Simulation summary

Compound	Case	Theory	Remark	Shortest Cl(adsorbate)-Zn(surface) bond length [Å]	Shortest Al(adsorbate)-O(surface) bond length [Å]	Largest Al-Cl bond length change, adsorbed minus free molecule [Å]
AlCl3 adsorbed on hydroxylated wurtzite ZnO(0001) with 5.6 bridging OH per nm²	non-dissociative adsorption, θ = 0.92 nm⁻²	r2SCAN+rVV10	partly dissociated, with a bond stretched by over 18%; the slab has an unscreened polarization field; at best metastable, as a reacted form is lower in r2SCAN+rVV10; a bond of the surface opens	2.30	1.80	0.397